compound  space group  method  formation energy per atom [eV per atom]  observed
NdB2C  Pmma  r2SCAN  -0.47  -
Ca2 Ga2 H1 N2 Na1  I4/mmm, #139  r2SCAN  -0.67  -
Cd2 Cu4 Zn1  R-3, #148  r2SCAN  -0.01  -
TiTaNb4Sn2  P-4m2  r2SCAN  -0.21  -
As1 In1 Li1 P1 Zn1  Pmm2, #25  r2SCAN  -0.51  -
Mn5Si3-type Zr5Si3  P63/mcm, #193  r2SCAN  -0.87  formation enthalpy = -576 kJ/mol (298 K)
Co3 Si8  Pm-3m, #221  r2SCAN  -0.23  -
Zn2TeSe  R3m  r2SCAN+rVV10  -0.65  -
CH  P-3m1, #164  r2SCAN+rVV10  -0.12  -
Ca3Mg2Cu2Sb4  P-3m1  r2SCAN  -0.82  -
Mg3BeSe4  I-42m  r2SCAN+rVV10  -1.29  -
In2Po2O7  Fd-3m  r2SCANh  -1.26  -
Al15 Ca4 Ho1  R-3m, #166  PBEsol  -0.23  -
Ag1 Al1 Ge1 Te4  I-4, #82  HSE06+D3  -0.20  -
Ag1 Au2 Na3 Se3  C2/m, #12  r2SCANh  -0.74  -
Ca1 Pd6 Sb6 Sr2 Ti3  P-3m1, #164  r2SCAN  -0.82  -
Hf3Be2C4  R-3m  r2SCAN  -0.79  -
Mg6P3N  Ia-3  r2SCAN  -0.74  -
Au1 Pd2 Ra2  Cmce, #64  PBEsol  -0.51  -
Au2 La2 Pd15  R-3m, #166  r2SCAN  -0.38  -
Hg3 Se16 W8  P-3m1, #164  r2SCAN+rVV10  -0.51  -
Pd1 Pt2  P63/mmc, #194  r2SCAN  -0.01  -
Ag2 Bi4 O7  Cc, #9  optB86b-vdW  -1.02  -
RbCrN2  Fd-3m  r2SCAN  -0.56  -